DFT results

transition-state theory on rev-vdW-DF2//r2SCAN+rVV10 run on F-terminated TiN(111) (a full F monolayer on the sites of the next N layer), butanethiol adsorbed, surface cell area 0.93 nm², p = 10 Pa (remark: not checked against measurements) finished: log₁₀ of the equilibrium fractional surface coverage of the undissociated molecule at 250 °C, reactions excluded = -9.8
DFT-HSE06 run on h-BN in P6_3/mmc, substitutional C impurity at the B site, at the measured lattice, charge 0, spin 1/2, about C3v symmetry, nucleus: B with 3 N at 1.44 to 1.45 Å, 3.54 Å from the atom with the most spin, mean of 3 alike (remark: in a test radical the isotropic part was over 25% off the all-electron value) finished: principal ¹¹B hyperfine coupling constant of smallest magnitude = -0.44 MHz, principal ¹¹B hyperfine coupling constant with the second-largest absolute value = -0.52 MHz, principal ¹¹B hyperfine coupling constant with the largest absolute value = 1.07 MHz, part of the ¹¹B hyperfine constant a_iso due to core-electron spin polarization = -0.07 MHz
ωB97M-V//PBE0-D3(BJ) run on gas-phase reaction B(iBu)Cl2 → BCl2 + iBu (remark: not checked against measurements) finished: bond strength as the dissociation enthalpy at T = 298 K = 441.7 kJ/mol, ΔG_rxn at 298 K and 1 bar = 386 kJ/mol, ΔG_rxn at 500 K and 1 bar = 346 kJ/mol, ΔG_rxn at 700 K and 1 bar = 306 kJ/mol
r2SCAN on r2SCAN+rVV10 geometries run on adsorbate-free Ru(0001), C atom (bonded to H and 2 C, and to Ru of the surface; one of 4 alike) of intact adsorbed benzotriazole, θ = 0.99 nm⁻² finished: Q_Bader of C (ground state) = -0.05 e, q_Bader(C) with the core hole (hole charge included) = -1.13 e, adsorbate's uptake of Bader electrons in response to core ionisation (overstates the charge transfer) = 0.87, range (max − min) of C 1s shifts over like atoms in the initial-state approximation = 0.28 eV
TASK run on interstitial hydrogen near the interface between amorphous HfO2 and the underlying amorphous In3GaZn2O8, site in a-In3GaZn2O8 at 7.0 Å from interface no. 2, bound to 1 O in the +1 state and to 2 In in the -1 state (remark: one site in one model; shallow levels aren't counted) finished: thermodynamically stable charge state for all Fermi levels in the gap of amorphous In3GaZn2O8 = 1 e
PBEsol + Boltzmann transport with a constant relaxation time run on Nb3S4 in P6_3/m, r2SCAN-optimized geometry (remark: the same calculation in r2SCAN missed its lab check on Hall coefficients for a constant mean free path; the mean Hall coefficient's sign depends on the scattering that is assumed; so anisotropic that a polycrystal's value can lie far from the mean) finished: low-field Hall coefficient R0 for H ∥ a at T = 295 K = -5.07 ×10⁻¹⁰ m³/C, 295 K low-field ordinary Hall coefficient (B along c, electrons negative, holes positive) = -0.206 ×10⁻¹⁰ m³/C, orientationally averaged weak-field ordinary Hall coefficient at 295 K = -3.44 ×10⁻¹⁰ m³/C
ωB97M-V//ωB97X-D3(BJ) run on the gas-phase ion-pair formation e⁻ + InHEt → InEt⁺ + H⁻ + e⁻ (remark: not checked against measurements) finished: 0 K thermochemical threshold energy = 7.67 eV
PBEsol ΔSCF on r2SCAN+rVV10 geometries run on a-InGaZnO4 with OH coverage of 6.9 nm⁻², C atom (bonded to O and 2 C, and to O of the surface) of intact adsorbed hexafluoroacetylacetone (enol), θ = 0.86 nm⁻² (remark: its lab check passed, but had no case like this; one small patch, and a learned potential made the glass; the surface is metastable, as it has a lower form; at best metastable, as a reacted form is lower; a bond of the surface opens) finished: C 1s BE (vs. E_vac of the adsorbate-free surface, one-point calibration to experiment) = 293.40 eV
PBE0-D3(BJ) run on gas-phase reaction Cu(dmap)2 + H2O → Cu(OH)(dmap) + Hdmap, dmap: 1-dimethylamino-2-propoxo finished: size of the imaginary frequency along the reaction coordinate at the transition state = 498 cm^-1, d(O-H) of the breaking bond in the transition state = 1.279 angstrom, d(Cu-O) of the breaking bond in the transition state = 2.206 angstrom, interatomic distance between oxygen and hydrogen in the transition state, for the bond that forms = 1.142 angstrom, interatomic distance between copper and oxygen in the transition state, for the bond that forms = 2.139 angstrom
B3LYP-D4/C-PCM run on third transition state in the aqueous cleavage of the Si-O bond of Si(NH2)3-OSiH3 (a cluster model of silicon oxynitride) by HF, 3 further explicit waters, etchant at 1 mol/L, associative path; at this point: Si-F forms finished: length of the Si–O bond to the leaving group = 1.674 angstrom, imag. freq. (abs. value) = 91 cm^-1, forming Si–F bond distance = 2.598 angstrom, angle between the incoming and leaving groups at the reaction center = 78 °
rev-vdW-DF2 run on oxygen replacing one silicon atom 0.5 Å beneath the C54-phase TiSi2(131) surface terminated by silicon and titanium, axis convention a < b < c, O relaxes away from the substitutional site (remark: this method missed its lab check on pure metals) finished: energy to replace one silicon atom with oxygen, using gaseous H2O minus H2 as the source and solid silicon as the sink = -0.16 eV, segregation energy ΔE_seg referenced to a like site 4.6 Å beneath the surface (negative values favour this site) = -1.86 eV
r2SCAN+rVV10 run on CdI2-type HfS2, substitutional Cl impurity at the S site finished: Bader charge of the Cl atom in charge state +1 = -0.71 e
DFT-PBEsol run on (101)-oriented alpha-cristobalite SiO2 with 4.9 Q3 Si-OH surface sites per nm², band of the O-H stretch of OH bonded to Si (2 modes per cell) at the reacting site before the step O-H* + Ru(EtCp)(dmpd) → O-Ru(EtCp)* + Hdmpd (dmpd = 2,4-dimethylpentadienyl), in-plane cell area of 1.6 nm² (remark: such values missed their lab check in r2SCAN+rVV10) finished: mean harmonic wavenumber weighted by IR intensity = 3588 cm^-1
HSE06 + transition-state theory with a kT/h prefactor run on nitrogen vacancy near the Al2O3/GaN(0001) interface, 6.2 Å into the GaN from interface 2, the N face, (000-1), of GaN against Al2O3, total charge +2, reaction: H in the N vacancy → the vacancy + H on a nearby anion (remark: one path at one site in one model; the products have a lower arrangement; not checked against measurements) finished: decadic logarithm of the ZPVE-corrected rate constant of the reverse reaction in s⁻¹ at 125 °C = 2.4, decadic logarithm of the ZPVE-corrected rate constant of the reverse reaction in s⁻¹ at 400 °C = 6.9
LC-ωPBE-D3(BJ)/SMD//B3LYP-D4 with no outer waters run on the aqueous conversion of [Hg(NH3)2(H2O)3]²⁺ (trigonal bipyramidal, singlet) to [Hg(NH3)2(H2O)2]²⁺ (seesaw, singlet), balanced by liquid water (remark: not checked against measurements) finished: ΔG°(25 °C) = -9.8 kJ/mol
HSE06-D3(BJ)//r2SCAN+rVV10 run on amorphous HfO2 with 6.7×10¹⁴ OH/cm², reaction O-[C3H9Si]* + Hf(NMe2)4 → O-Hf(NMe2)3* + [C3H9Si]NMe2 (Hf(NMe2)4 = tetrakis(dimethylamido)hafnium) at a full inhibitor layer of methoxytrimethylsilane (bound by SiMe3(OMe) + H* → SiC3H9* + CH4O; 2.5 per nm²), less one molecule per cell,, A = 1.19 nm² per cell (remark: not checked against measurements; one patch of a glass that a learned potential made) finished: saddle-point energy relative to the isolated reactants = 0.34 eV, reaction barrier from the adsorbed state = 1.53 eV, reaction energy from the separated reactants to the adsorbed products = -0.82 eV, ΔEr for non-interacting reactants going to non-interacting products = -0.74 eV
a mean-field microkinetic model on rev-vdW-DF2 (worse than guessing on published processes) run on thermal ALD of Mo on Mo(110) from Mo(PhMe)2, then O2, then NH3, doses: 10 Pa for 2 s then 100 Pa for 10 s then 100 Pa for 10 s, with 5 s purges (remark: this model missed its lab check; depends on steps whose barriers are unknown; the model has no sink for the precursor's carbon, so any that stays limits growth; saturation is unsure, as dense layers rebuild the surface; self-limited growth) finished: net per-cycle Mo growth at 400 °C = 1.2 atoms/nm²
r2SCAN+rVV10 run on wurtzite AlN co-doped with In (8.33% of cation sites) and Y (8.33% of cation sites), stress-free, Al40In4Y4N48 SQS supercell, one configuration, monodomain (remark: this method missed its lab check) finished: d33 piezoelectric coefficient = 6.8 pm/V, d31 piezoelectric coefficient = -2.9 pm/V, d15 piezoelectric coefficient = -3.9 pm/V, substrate-clamped piezoelectric response d33,f along c = 4.77 pm/V
ωB97M-V/C-PCM//B3LYP-D4 run on aqueous cleavage of the Si-P bond of SiH2(OH)-PH2 (a cluster model of phosphorus-doped silicon) by HF, 3 added explicit waters, c(etchant) = 1 mol/L, along the associative path (remark: this method missed its lab check) finished: Gibbs free energy of association of the separated reactants into the reactant complex at 25 °C = 24.8 kJ/mol, Gibbs activation energy ΔG‡ of TS1 measured from the separate reactants (2 H transfers with formation of the Si-F bond, 25 °C) = 62.2 kJ/mol, free energy of the adduct intermediate relative to the isolated reactants at 25 °C = 59.8 kJ/mol, ΔG(separated reactants → product complex) at 25 °C = -74.3 kJ/mol
HSE06 on r2SCAN geometries run on AlN in P6_3mc, P replacing N at the I1 fault, (0001) plane,, defect charge of 0 (remark: not checked against measurements) finished: E_seg at the site nearest the fault plane, negative for binding = -0.235 eV
PBEsol ΔSCF on r2SCAN+rVV10 geometries run on CoSi2(111) without adsorbates, its outer trilayer consisting of one Co plane between two Si planes, C atom (bonded to 3 H and C) of intact adsorbed Pt(MeCp)Me3, θ = 0.91 nm⁻² (remark: not checked against measurements) finished: core-level C 1s binding-energy shift (relative to C bonded to 3 H and C in gaseous Pt(MeCp)Me3, after adding the adsorbate-free surface's work function) = -0.40 eV
r2SCAN+rVV10 run on Si(100)-(2×1) slab fully Cl-capped at the dimers, one Cl per dimer atom, etch step (*Si)GeCl3 + Cl(g) → *Si• + GeCl4(g) (Cl• breaking the last Ge-Si back bond, from the Ge side; once the site has reacted with 2 Cl2; Ge in place of the reacting Si atom), surface area of 1.18 nm² per cell (remark: this method missed its lab check on barriers; a lower path may exist; includes the strain of a crowded layer; its electronic state is in doubt; semilocal DFT tends to lower or remove radicals' barriers) finished: reverse reaction barrier with the products still adsorbed = 4.11 eV
ωB97M-V//ωB97X-D3(BJ) run on gaseous S(OH), name: hydroxosulfur finished: cation relaxation energy (E_relaxed − E_neutral geometry) = -0.20 eV, energy change on structural relaxation of the anion after vertical electron attachment = -0.23 eV
rev-vdW-DF2 run on SiH3 adsorbed on a bare RuAl(110) slab, coverage 1.00 per nm², reacted: split into SiH (on Ru) and 2 × H (on Ru), 2 Si-H bonds opened (remark: the same calculation in r2SCAN+rVV10 missed its lab check; other products may be lower) finished: reactive adsorption energy E_ads vs. gas-phase adsorbate (more negative = stronger binding) = -4.60 eV
transition-state theory on rev-vdW-DF2//r2SCAN+rVV10 run on amorphous TiO2 with 4.1×10¹⁴ OH/cm², reaction Ti(NMe2)4 → Ti(NMe2)3* + NMe2* (Ti(NMe2)4 = tetrakis(dimethylamido)titanium), surface cell area 1.46 nm², p = 10 Pa (remark: this method missed its lab check on sticking probabilities; a higher saddle may lie on the way; one patch of a glass that a learned potential made; with estimated vibrations) finished: log10(k/s⁻¹) from the adsorbed state at 250 °C = 11.4
ωB97M-V//PBE0-D3(BJ) run on gas-phase reaction Si(OMe)3(acac) → Si(OMe)3 + acac, acac: acetylacetonato (remark: not checked against measurements) finished: bond strength as the dissociation enthalpy at T = 298 K = 440.4 kJ/mol, ΔG_rxn at 298 K and 1 bar = 369 kJ/mol, ΔG_rxn at 500 K and 1 bar = 322 kJ/mol, ΔG_rxn at 700 K and 1 bar = 277 kJ/mol
ωB97M-V/SMD//B3LYP-D4 with 12 explicit outer waters plus a DLPNO-CCSD(T) correction found without them run on aqueous half-reaction [SnF3(OH)3]²⁻ + 2 H⁺ + 2 e⁻ ⇌ [SnF3(OH)]²⁻ + 2 H2O (remark: the method's mean absolute error on like measurements is 0.09 V) finished: standard reduction potential vs. SHE = -0.07 V
RPBE run on Au in Fm-3m, Sn at a substitutional site (remark: the same calculation in PBEsol missed its lab check) finished: principal value of the isotropic elastic dipole tensor, P (positive = expansive) = 4.3 eV
r2SCAN + T-matrix and Boltzmann transport run on corundum (Al2O3), substitutional Na impurity at the Al site, charge state -2, free-carrier scattering neglected, defect concentration 1 × 10²⁰ cm⁻³, directionally averaged (remark: this method missed its lab check on dopants that give free carriers; the defect's scattering is probably a little low) finished: κL (300 K, boundary MFP 20 nm) = 11.5 W/m-K, κL (300 K, boundary MFP 100 nm) = 19.0 W/m-K, κL (300 K, boundary MFP 1000 nm) = 28.4 W/m-K
RPBE on rescaled r2SCAN geometries run on Ta2N in P-31m, V_N–F complex, energetically preferred N site, F adjacent to 4 Ta and 2 N, includes forming the vacancy, F2 gas as the fluorine source, removed atom going to pure nitrogen (remark: not checked against measurements) finished: energy of solution ΔE_sol (ZPE not included) = 2.07 eV, ΔE_sol (with r2SCAN ZPE correction) = 2.13 eV
r2SCAN-D4//PBE0-D3(BJ) run on gas-phase reaction SiEt4 + HF → SiEt3F + C2H6 (remark: not checked against measurements; the barrier from the reactants' complex may be much higher) finished: apparent enthalpy barrier of the single step at 298 K, relative to infinitely separated reactants = 127.4 kJ/mol
r2SCAN+rVV10 run on a-SiN:H ([H] = 20 at.%, cell composition Si44N62H26), one H2O molecule, most stable site in a single supercell, center 2.06 Å from the nearest unperturbed host atom, shortest guest–host distance d(H–H) = 1.69 Å, static (remark: the glass is a bond-switching model; for the intact gas, which may also react with the glass) finished: net molecular charge (Bader) = -0.07 e, r_max (longest bond in the molecule) = 0.997 angstrom, max. glass-atom displacement = 0.66 angstrom, glass strain energy = 0.13 eV